Computed values

According to r2SCAN+rVV10, the reaction S-S + HCl → S-Cl + H-S of one molecule with one S-S bond in GeS₂ (amorphous) (at one 2.05 Å bond picked for a low transition state, with the attacked S bonded to 1 S and 1 Ge, and the leaving S to 1 S and 1 Ge at an angle of 100° to the bond, before the molecule comes) (remark: a learned potential made the glass) has a net Bader charge of the sulfur atom under attack of -0.32 e and a net atomic charge of the leaving S from Bader analysis of -0.31 e. At the r2SCAN+rVV10 on rev-vdW-DF2 geometries level, an ordered monolayer of the alkene C14H28 (C-H* + R-CH=CH2 → C-CH2CH2R*, R = dodecyl) on H-terminated diamond(111), with one H on each top C atom (3.65 molecules per nm², 1 per cell) (remark: this kind of calculation missed its lab check; such changes were mostly too negative) shows a work function shift ΔΦ on coating (vacuum-level step, excluding band bending) of -0.35 eV. At the r²SCAN level, an O atom (bonded to 2 Ga and 1 Zn at 1.82 to 2.08 Å) in a-GaZnO (Ga:Zn = 2:1) (defect-free, quenched sample 3) (remark: such values missed their lab check; a learned potential made the glass) shows a nuclear quadrupole coupling constant C_Q of ¹⁷O of 4.57 MHz and an electric-field-gradient (EFG) asymmetry η of 0.35. At the RPBE ΔSCF on r2SCAN+rVV10 geometries level, a surface W atom (bonded to H and 10 W, and to 2 C of the adsorbate; 0.1 Å above the adsorbate-free surface's top heavy atom; one of 2 alike) beside the adsorbed product of the step ZnEt* → Zn* + Et* (earlier: ZnEt2 dissociates at its bond to Et) on bare W(110) (coverage 0.88 per nm²) (remark: its lab check passed, but had no case like this; the product may have lower forms) shows a BE(W 4f7/2) relative to the Fermi edge with single-line experimental calibration of 31.36 eV and an EB(W 4f7/2) − EB(substrate W 4f7/2) of -0.03 eV. At the RPBE//r2SCAN+rVV10 level, the etch step *GaF + HF(g) → *GaF-F + H (on 1 O), where F is shared with In (HF splitting its H-F bond; once the site has reacted with 1 HF) on clean amorphous InGaZnO₄ surface (at a site with one Ga that starts bonded to O at 1.87, O at 1.89, O at 1.90, O at 1.94 and F at 2.20 Å, 1.16 nm² cell) (remark: not checked against measurements; one patch of a glass that a learned potential made; the reference surface relaxed to a lower form) shows an E_ads of the reactant (negative if bound) of -0.36 eV. According to r2SCAN+rVV10, partially F-substituted Ge(111):H (one H per top Ge atom, 2.4 H nm⁻² exchanged for F) (1.25 nm² cell) (remark: from a provisional projection) has a mean ICOHP of the intact Ge–Ge back bonds before modification, for surface Ge bonded to 1 F of the added atoms of -5.29 eV and a mean ICOHP per intact Ge–Ge back bond in the modified surface, surface Ge carrying 1 added F of -5.38 eV. At the r²SCAN level, extra O atom at an interstitial site near the amorphous Al₂O₃/amorphous InGaZnO₄ interface (1.5 Å into the amorphous InGaZnO4 from interface 2, bonded to 1 In + 2 O at charge +2, bonded to 1 Al + 1 Ga + 1 In + 1 Zn at charge -2) (remark: one site in one model; a metastable level in HSE06; the glass itself may hold the carrier; includes a wider rearrangement of the stack; not converged with the cell's size; its depth differs with its charge; the same calculation in HSE06 missed its lab check) shows a trap energy ET − EV for the -1/-2 transition, with respect to the a-InGaZnO₄ valence band of 0.47 eV. At the r2SCAN+rVV10 on rev-vdW-DF2 geometries level, an ordered monolayer of the thiol C12H23F3S (R-SH → RS* + H*, R = 12,12,12-trifluorododecyl, H* on a surface anion) on unmodified GaN (10-10) surface (remark: this kind of calculation missed its lab check) shows a coverage Γ of lowest E per molecule (tested at 2.43, 3.04 and 4.06) of 3.04 molecules/nm².